{"formula": "MoFeSi2", "sg": "P21", "xc": "DFT (r2SCAN)", "ρ_calc [g/cm³]": 6.63, "energy relative to competing phases [meV per atom]": 146, "cohesive energy per atom [eV per atom]": 5.14, "total DOS at the Fermi energy [per eV per atom]": 0.46}
{"formula": "LiAcMo6Se6S2", "sg": "P1", "xc": "r2SCAN+rVV10", "ρ_calc [g/cm³]": 6.97, "energy relative to competing phases [meV per atom]": 13, "cohesive energy per atom [eV per atom]": 4.98}